Simulation summary

| compound | symmetry | system | theory | result |
|---|---|---|---|---|
| HfTiVSe6 | Cm | sheet, 2 layers | r2SCAN meta-GGA | work function 5.83 eV |
| YTiF6 | Fm-3m, #225 | (001) face, film 8.2 angstroms in thickness | r2SCAN meta-GGA | ⟨dNN⟩ 1.981 Å; slab thickness between the outermost nuclei 8.267 Å; minimum nearest-neighbour distance 1.771 Å |
| CaIn2Ir4Ge4 | I-42m, #121 | (100) face, film 10.3 angstroms in thickness | GGA-PBEsol | mean density of states in a window of roughly ±0.2 eV centred on EF 0.488 states/eV per atom |
| BeHgGeSe4 | I-4, #82 | - | HSE06 hybrid DFT | computed width of the largest electronic gap close to EF 1.721 eV; computed HOMO-LUMO gap 1.721 eV |
| B2 RuAl | Pm-3m | Cr substituting for Al, 1 in 16 | PBEsol+DMFT | largest long-lived d-shell local moment in the paramagnetic state 0.413 μB; max. instantaneous d moment 1.919 μB |
| Cu2FeSiSe4 | Fmm2, #42 | Sb substituting for Si, 1 in every 4 substituted | r2SCAN meta-GGA | substitutional energy 1.58 eV |
| BaCa2P2 | P-3m1, #164 | (10-11) face, film 7.2 angstroms in thickness | r²SCAN+D3(BJ)-ATM+SOC | computed band gap 2.05 eV |
| Sc2Ge2Se5 | Cm | neutral Se vacancy (site 1 of 5), 36-atom cell | r2SCAN meta-GGA | mean outward NN displacement Δr around the defect -0.104 Å; maximum change in position of a host atom 0.671 Å |